## F6 In2 Mn1 Zn1 in Fm-3m, No. 225
LDA+U results
effective mass of electrons: 0.43 m₀

## P1 S2 Te1 in P1, No. 1
LDA results
effective mass of electrons: 0.35 m₀

## La1 Li1 S1 Te1 in P3m1, No. 156
mBEEF results
effective mass of electrons: 1.59 m₀

## Fr2 Ga2 O1 Sb2 in C2/m, No. 12
r²SCAN+D3(BJ) results
effective mass of electrons: 0.22 m₀

## Al1 Ba1 Nb1 O6 Sr1 in F-43m, No. 216
LDA results
remark: doubtful
effective mass of electrons: 0.85 m₀

## Br1 Lu3 O4 in P4/mmm, No. 123
r²SCAN results
effective mass of electrons: 0.37 m₀

## Hg2 In3 Na3 Te8 in P-4, No. 81
LDA results
effective mass of electrons: 0.09 m₀

## S4 Se6 Sn4 Zr1 in P3m1, No. 156
rVV10 results
effective mass of electrons: 0.43 m₀

## Bi1 Ca1 Fe1 Hf1 O6 in R3, No. 146
GGA-PBEsol results
remark: not the ground state
effective mass of electrons: 2.28 m₀

## Ag1 As1 O4 Sr1 in Cmcm, No. 63
r²SCAN+D3(BJ)-ATM results
effective mass of electrons: 0.37 m₀

## Be2 Cd1 S1 Te2 in C222, No. 21
HSE results
remark: doubtful
effective mass of electrons: 0.21 m₀

## H1 In1 Sn1 Sr1 in P3m1, No. 156
MGGAC results
effective mass of electrons: 0.27 m₀

## B1 Ga2 P3 in P3m1, No. 156
GGA-PBEsol results
effective mass of electrons: 0.38 m₀

## Al1 Nb1 O6 Pb2 in Fm-3m, No. 225
r²SCAN results
remark: doubtful
effective mass of electrons: 0.67 m₀

## Ga4AlAs2Sb3 in Imm2
r²SCAN results
effective mass of electrons: 0.05 m₀

## S3 Se3 Sn2 Ti1 in R3, No. 146
r²SCAN+D3(BJ) results
remark: doubtful: the gap is so narrow that the bands may be inverted
effective mass of electrons: 0.55 m₀

## K2SbBr5 in C2
r²SCAN results
remark: doubtful
effective mass of electrons: 0.51 m₀

## Cd1 Mg1 Te3 Zn1 in P63mc, No. 186
r²SCAN+rVV10 results
effective mass of electrons: 0.13 m₀

## Cd1 Ge1 Rb2 Se4 in I-42m, No. 121
PBEsol+D3 results
effective mass of electrons: 0.60 m₀

## ordered Mg0.5Zn0.5S0.625Se0.375 in P3m1, No. 156
r²SCAN results
effective mass of electrons: 0.23 m₀

## ordered In0.5Al0.5MoO4 in P-3m1, No. 164
LDA results
remark: doubtful
effective mass of electrons: 2.18 m₀

## Al1 O1 P1 Se1 Te2 in P1, No. 1
mBEEF results
effective mass of electrons: 0.99 m₀

## Li2 Se1 Sn1 Te3 Zn1 in Cm, No. 8
GGA-PBEsol results
effective mass of electrons: 0.21 m₀

## Ca2 O5 W1 in C2, No. 5
GGA-PBEsol results
remark: doubtful: two programs disagree under PBEsol
effective mass of electrons: 2.45 m₀

## ordered Mg0.25Cd0.75Se0.25Te0.5S0.25 in Pm, No. 6
GLLB-SC results
effective mass of electrons: 0.14 m₀

## Sc2 Te3 in R-3, No. 148
r²SCAN+D3(BJ) results
effective mass of electrons: 0.90 m₀

## Ge1 I1 Na1 O6 in P312, No. 149
PBEsol+D3(BJ) results
effective mass of electrons: 0.53 m₀

## BaCaCdO3 in Cmcm
r²SCAN results
effective mass of electrons: 0.45 m₀

## Ag1 Au3 Li4 Se4 in C2/m, No. 12
r²SCAN results
remark: doubtful: it relaxed to a cell whose proportions differ from the given one's by over 8%
effective mass of electrons: 0.32 m₀

## Ba2 La4 O7 S1 in R3m, No. 160
r²SCAN+D4 results
effective mass of electrons: 0.99 m₀

## SrPdF6 in R-3
GLLB-SC results
remark: doubtful
effective mass of electrons: 4.87 m₀

## ordered Cd0.4Zn0.6S0.8Se0.2 in R3m, No. 160
r²SCAN results
effective mass of electrons: 0.17 m₀